First-principles data

[r2SCAN] amorphous InGaZnO4 (a-InGaZnO4), O atom (bonded to 2 In and 1 Zn; 3.20 Å from the defect) at an O vacancy holding one H (charge -1; as H on metal; the missing O was bonded to 1 In, 1 Ga and 1 Zn; nearest metals In at 1.8 Å, Zn at 1.9 Å, Ga at 2.1 Å, In at 2.7 Å and In at 3.5 Å) (remark: not checked against measurements; a learned potential made the glass; it may ionize in a larger cell; metals trap two of the electrons, and in HSE06 such forms are almost never as stable as charge +1; without the cell's charged background, about 0.2 eV higher per unit of positive charge; with the core hole its sign may differ): initial-state O 1s core-level shift (CLS) from the mean O binding energy in the defect-free film = -0.60 eV, ΔE_B(O 1s, initial state) with respect to the same site in the defect-free cell = -0.06 eV